Simulation summary

Compound & Space group & System & Functional & Remark & Result \\
\hline
the aqueous cleavage of the Ti-O bond of Ti(OH)3-OTi(OH)3 (a cluster model of TiO2) by water & - & 6 further explicit waters, in pure water, hydrolysis & B3LYP-D4/C-PCM & this method missed its lab check; the metal has fewer neighbors than in many solids, so may react far more easily than its film; the metal may hold too few waters; ωB97M-V's barriers on metals are below measured ones; forms with a further bridge, which can be much lower, were left out & Gibbs energy rise at 25 °C (between the two points that set ωB97M-V's barrier) 35.5 kJ/mol \\
an extra Ru atom in amorphous GeO2 & - & charge 0, mean over cells' lowest sites & DFT-r2SCAN & this method missed its lab check; a learned potential made the glass & distance from Ru to its nearest atom 1.88 Å \\
amorphous ternary oxide containing indium and gallium in a mole ratio of 1 to 5 & - & O atom (bonded to 3 Ga; 3.65 Å from the defect) at an O vacancy (charge 0; the missing O was bonded to 1 In and 2 Ga; nearest metals Ga at 1.6 Å, Ga at 2.1 Å, In at 2.2 Å, Ga at 3.0 Å and Ga at 3.3 Å) & DFT-r2SCAN & such values missed their lab check; a learned potential made the glass & quadrupole coupling C_Q of ¹⁷O 4.58 MHz; field-gradient asymmetry η 0.77 \\
organosilicate glass (SiCOH) with CH3/Si = 1/3 (Si$_{30}$C$_{10}$O$_{55}$H$_{30}$ model) & - & reaction Si-O + H2S → Si-SH + H-O of one molecule with one Si-O bond, one bond selected for low E$_{TS}$, r = 1.62 Å, CN(attacked Si) = 4 O, CN(leaving O) = 2 Si, θ(Si–O–Si) = 122° & transition-state theory on r2SCAN+rVV10 & not checked against measurements; the glass is a bond-switching model; no tunnelling or back reaction & log10 of the prefactor in s⁻¹ (including the zero-point term, 900 °C) 11.3 \\
monoclinic HfO$_2$ & - & lanthanum-on-hafnium substitution next to a tantalum-on-hafnium substitution ($\mathrm{La_{Hf}}$–$\mathrm{Ta_{Hf}}$), charge +1, spin 1/2, about C1 symmetry, nucleus: Hf with 7 O at 2.02 to 2.23 Å, 3.12 Å from the atom with the most spin & PBEsol on HSE06 geometries & the isotropic part lacks core polarization & isotropic ¹⁷⁷Hf hyperfine coupling a -7.11 MHz; axial ¹⁷⁷Hf hyperfine coupling b (A∥ = a + 2b) -0.28 MHz \\
an N dangling bond (backed by two Si and one Ga) with added F near the interface of Si3N4 on the polar faces of Al0.25Ga0.75N & - & 1.1 Å into the amorphous Si3N4 from interface 1, the metal face, (0001), of Al0.25Ga0.75N against Si3N4 & TASK & one site in one model; one charge is only metastable; the glass itself may hold the carrier; a lower structure may be missing; the passivant also bonds to other atoms; the carrier is trapped on other atoms nearby; the same calculation in HSE06 missed its lab check & transition level above valence band of Al0.25Ga0.75N (+2/+1) -0.19 eV \\
H-passivated Si(100)-2×1 surface made up of H–Si–Si–H dimers & - & band of the bend of CH bonded to two C (the 5th highest in wavenumber of 7 such; 2 modes per cell) at the reacting site after the step Si-H* + CoCp2 → Si-C5H5* + CoH(C5H5), cell area 1.2 nm² & DFT-PBEsol & the product may have lower forms & harmonic wavenumber (intensity-weighted mean) 894 cm-1 \\
amorphous In-Ga-Zn oxide (In:Ga:Zn = 1:3:6) & - & O atom (bonded to 4 Zn; to 5 Zn without the defect; 1.67 Å from the defect) at an O vacancy (charge +2; the missing O was bonded to 1 In and 3 Zn; nearest metals Zn at 2.0 Å, Zn at 2.0 Å, In at 2.4 Å, Zn at 2.5 Å and Zn at 2.9 Å) & DFT-r2SCAN & not checked against measurements; a learned potential made the glass; without the cell's charged background, about 0.2 eV higher per unit of positive charge; with the core hole its sign may differ & initial-state O 1s binding-energy shift (relative to its element's mean in the defect-free film) 0.09 eV; initial-state O 1s binding-energy shift (relative to the same atom without the defect) 0.25 eV \\
lone Re atom on a substrate-free pristine 1T-SnS$_2$ single layer & - & - & r2SCAN+rVV10 & not checked against measurements; a lower state that displaces an atom of the sheet isn't counted & barrier to pass through the sheet from its deepest site 1.97 eV \\
a-Si$_3$N$_4$ terminated by F (4.3 nm⁻²) and NH (4.3 nm⁻²) & - & Hf atom (bonded to 4 N, and to N of the surface) of intact adsorbed Hf(NMe2)4, surface concentration Γ = 0.86 nm⁻² & r2SCAN+rVV10 & one small patch, and a learned potential made the glass; the surface is metastable, as it has a lower form & shortest bond length Hf-N 2.03 Å; longest bond length Hf-N 2.31 Å; bond length Hf-N (to the surface) 2.37 Å; height above the adsorbate-free surface's top heavy atom 1.6 Å \\
SiH$_3$SiHSiH$_3$ on Si-terminated NiSi$_2$(111) with 7.8 preadsorbed CO per nm² & - & surface cell area 1.15 nm² & rev-vdW-DF2 & the surface itself rearranges; an adsorbed state may be short-lived; the layer has a lower arrangement that the search missed; the layer is metastable & shortest bond from adsorbate Si to surface Si 2.38 Å; longest Si-H bond length within the adsorbate 1.50 Å; Si-Si bond length within the adsorbate 2.36 Å \\
amorphous ternary oxide containing gallium and zinc in a mole ratio of 1 to 2 & - & O atom (bonded to 2 Ga and 1 Zn; 3.57 Å from the defect) at interstitial H (charge +1; as a hydroxyl; nearest metals Zn at 2.4 Å, Zn at 2.5 Å, Ga at 2.6 Å, Zn at 2.7 Å and Ga at 3.4 Å) & DFT-r2SCAN & such values missed their lab check; a learned potential made the glass; includes a lasting rearrangement of the glass & quadrupole coupling C_Q of ¹⁷O 4.96 MHz; field-gradient asymmetry η 0.21 \\
amorphous SiO$_2$ terminated with 2.1 OSiMe3 and 2.1 OH per nm² & - & C atom (in C5H10O2; bonded to 3 H and C; one of 3 alike) of reacted tBuCOOH (turned into C6H13O2 (with CH3 from the slab, on Si)), surface concentration Γ = 0.69 nm⁻² & HSE06 ΔSCF on r2SCAN+rVV10 geometries & its lab check passed, but had no case like this; one small patch, and a learned potential made the glass; the surface is metastable, as it has a lower form; other products may be lower & core-level C 1s binding energy (from the vacuum level of the adsorbate-free surface, calibrated to one measured line) 289.35 eV \\
Mo$_3$Al & No. 223 & V_Al–P complex, P coordinated by 12 Mo & DFT-r2SCAN & - & shortest P-Mo distance 2.74 Å; distance of P from the nearest ideal Al site (a vacated one) 0.00 Å \\
5-atom indium cluster on oxygen-covered Mo(110) (1/2 monolayer, three-fold hollows, 2×1) & - & lowest-energy non-flat-lying structure & r2SCAN+rVV10 & - & shortest In-In distance within the cluster 3.11 Å; shortest distance to a surface O atom 2.45 Å; net Bader charge on the cluster 1.50 e; net Hirshfeld spin moment on the cluster 0.0 μB; adhesion energy against the free cluster frozen in this shape (positive if bound) 7.75 eV \\
HCOOH* dissociation to COOH* and H* on the Ir(111) surface with 1.9 preadsorbed EtCp ligands per nm² & - & surface cell area 1.61 nm² & r2SCAN+rVV10//rev-vdW-DF2 & the same calculation in rev-vdW-DF2 missed its lab check on clean surfaces' barriers; it binds differently on the clean surface; the clean surface's cell may differ in width & energy of the transition state less that on the clean surface, both relative to the gas 0.03 eV \\
SiH$_2$I$_2$ adsorbed on Ru/Si-terminated CsCl-type RuSi(110) precovered with 14.4 Si per nm² & - & surface cell area 0.97 nm² & rev-vdW-DF2 & this method missed its lab check on clean surfaces; it may split as it lands; it binds differently on the clean surface & change in adsorption energy from the clean surface (positive if weaker) 1.34 eV \\
Pb segregant at the N-terminated Cu(111)/TiN(111) coincidence interface & - & interfacial solute density of one atom per 0.66 nm², 4:3 surface cells in coincidence at 30°, TiN side strained by -2.4% and -2.4% & DFT-r2SCAN & this method missed its lab check; an idealized interface, with no sites tried inside the TiN & Rice-Wang change in the work of separation per solute atom (negative if embrittling) (solute on the TiN fracture surface) -3.73 eV; change in the work of separation per area (solute on the TiN fracture surface) -0.90 J/m² \\
amorphous In-Ga-Zn oxide (In:Ga:Zn = 2:1:2) & - & Ga atom (bonded to 4 O; 3.96 Å from the defect) at interstitial H (charge -1; as a hydroxyl; nearest metals Zn at 2.6 Å, Zn at 2.7 Å, In at 2.7 Å, Ga at 3.0 Å and Zn at 3.2 Å) & HSE06 on r2SCAN geometries & such values missed their lab check; a learned potential made the glass; it may ionize in a larger cell; metals trap two of the electrons, and in HSE06 such forms are almost never as stable as charge +1; includes a lasting rearrangement of the glass & quadrupole coupling C_Q of ⁷¹Ga 29.2 MHz \\
one Sc atom on suspended single-layer 1H-WS$_2$ with a vacancy cluster of one W plus three nearest-neighbour S atoms, cut from the top face & - & - & r2SCAN+rVV10 & this method missed its lab check & binding energy (at its deepest site, against the free atom, positive if bound) 6.49 eV; energy relative to the free atom (at the transition state for passing through) -6.14 eV; energy relative to bulk Sc (at its deepest site) -2.29 eV; energy relative to bulk Sc (at the transition state for passing through) -1.95 eV; energy relative to an adatom on the pristine sheet (at its deepest site) -4.62 eV; energy relative to an adatom on the pristine sheet (at the transition state for passing through) -4.28 eV \\
NbN & No. 225 & sheared along [1-10] on (110) with all other stress components relaxed to a constant 2 GPa hydrostatic tension, stress and strain in excess of their hydrostatic values & RPBE & not checked against measurements; in r2SCAN the structure is unstable, or nearly so, even before it's strained; earlier instabilities weren't tested & ideal shear strength (first peak of the true stress) 20.6 GPa; engineering shear strain at the peak stress 17.5 % \\
the second transition state in the aqueous cleavage of the Si-O bond of Si(CH2Cl)(CH3)2-OSiH3 (a cluster model of a silylated oxide or low-k film) by HF2⁻ & - & 3 further explicit waters, etchant at 1 mol/L, associative path; at this point: Si-O breaks and H transfer & ωB97M-V/SMD//B3LYP-D4 & - & Si-O Wiberg bond order (bond to the leaving group) 0.37; intrinsic atomic orbital charge on the central Si 1.55 e; intrinsic atomic orbital charge on the leaving O -0.93 e \\
Mg/Ti co-substituted AlN in the layered hexagonal phase, kept flat, with cation-site fractions of 16.7% and 16.7%, respectively & - & epitaxially strained to the (0001) plane of the wurtzite phase at +2% biaxial strain, single Al$_{32}$Mg$_8$Ti$_8$N$_{48}$ SQS & r2SCAN+rVV10 & - & volume per cation site 19.74 Å³; c/a ratio 1.329; mean in-plane stress (positive if tensile) -16.9 GPa \\
hexagonal GaN & - & sulfur-on-nitrogen substitution next to a hydrogen interstitial defect ($\mathrm{S_{N}}$–$\mathrm{H_{i}}$), lowest formation energy configuration for each q & DFT-r2SCAN & the pair may not be bound; not checked against measurements & relaxation volume (charge +2, Fermi level at the valence band top) 17.8 Å³; relaxation volume (charge +2, Fermi level at the conduction band bottom) 29.2 Å³; slope of the formation energy with tensile biaxial strain in the (001) plane (charge +2, Fermi level at the valence band top) -366 meV/%; slope of the formation energy with tensile strain under uniaxial stress along [100] (charge +2, Fermi level at the valence band top, minimum over orientations) -155 meV/%; slope of the formation energy with tensile strain under uniaxial stress along [100] (charge +2, Fermi level at the valence band top, maximum over orientations) -106 meV/% \\
Se vacancy–Cl complex near the amorphous HfO$_2$/monolayer WSe$_2$ interface & - & at a depth of 1.6 Å in single-layer WSe$_2$ from interface 1 & HSE06+D3(BJ) & one site in one model; its depth differs with its charge; not checked against measurements & binding energy (positive if bound) relative to a free Cl atom (charge -1 before and after) 3.80 eV; binding energy (positive if bound) relative to a free Cl atom (charge -2 before and after) 4.25 eV; binding energy (positive if bound) relative to a free Cl atom (Fermi level at the CBM of monolayer WSe2) 4.25 eV \\
AlH(CH$_3$)* → Al(CH$_3$)* + H* on Al/Ru-terminated RuAl(110) & - & - & RPBE//rev-vdW-DF2 & the top lies below the separated reactants or products & activation barrier from the adsorbed reactant 0.06 eV \\
gas-phase reaction Rh(NH$_2$)$_2$Cl + NH$_3$ → Rh(NH$_2$)$_3$ + HCl & - & - & ωB97X-D3(BJ) & - & transition-state entropy at 298 K and 1 bar (relative to the separated reactants, singlet path) -146.2 J/(mol K); zero-point contribution to the transition-state enthalpy (relative to the separated reactants, singlet path) 0.1 kJ/mol \\
hexagonal La$_2$O$_3$(0001) with 11.6 HF nm⁻² adsorbed on the initially clean surface & - & 1.20 nm² surface cell & HSE06//r2SCAN+rVV10 & a rebuilt layer, which a real surface needn't reach & shift of the vacuum level from the unmodified surface (against the potential deep in the slab) -0.37 eV \\
monoclinic Ga$_2$O$_3$ & - & fluorine-on-oxygen substitution next to an iron-on-gallium substitution ($\mathrm{F_{O}}$–$\mathrm{Fe_{Ga}}$), charge 0, spin 2, on the O site with 3 Ga at a mean 1.91 Å and the Ga site with 6 O at a mean 2.00 Å, about C1 symmetry, nucleus: O with 2 Ga at 1.81 to 1.82 Å and 1 Fe at 1.98 Å, 1.98 Å from the atom with the most spin & r2SCAN on HSE06 geometries & in a test radical the isotropic part was over 25% off the all-electron value & isotropic ¹⁷O hyperfine coupling a -15.4 MHz; axial ¹⁷O hyperfine coupling b (A∥ = a + 2b) -1.11 MHz \\
amorphous Ga-Zn oxide (Ga:Zn = 1:5) & - & Zn atom (bonded to 4 O; 3.07 Å from the defect) at interstitial H (charge -1; as a hydroxyl; nearest metals Zn at 2.2 Å, Zn at 2.4 Å, Zn at 2.4 Å, Zn at 2.4 Å and Zn at 2.8 Å) & LAK on r2SCAN geometries & such values missed their lab check; a learned potential made the glass; it may ionize in a larger cell; metals trap two of the electrons, and in HSE06 such forms are almost never as stable as charge +1; includes a lasting rearrangement of the glass & quadrupole coupling C_Q of ⁶⁷Zn 16.1 MHz \\
amorphous ternary oxide containing gallium and zinc in a mole ratio of 2 to 1 & - & Ga atom (bonded to 4 O; 3.65 Å from the defect) at an O vacancy (charge +2; the missing O was bonded to 2 Ga and 1 Zn; nearest metals Ga at 2.3 Å, Zn at 2.3 Å, Ga at 2.4 Å, Ga at 3.1 Å and Ga at 3.4 Å) & DFT-r2SCAN & such values missed their lab check; a learned potential made the glass & quadrupole coupling C_Q of ⁷¹Ga 20.9 MHz; field-gradient asymmetry η 0.56 \\
O_i in a-Ga-Zn-O (Ga:Zn = 1:1) & - & charge -2, as an oxide ion, with O bonded to Ga at 1.80 Å, Zn at 1.90 Å, Zn at 2.14 Å & DFT-r2SCAN & a learned potential made the glass & highest harmonic wavenumber of the defect's atoms, with the host held 690 cm-1; Bader charge of that O -1.31 e \\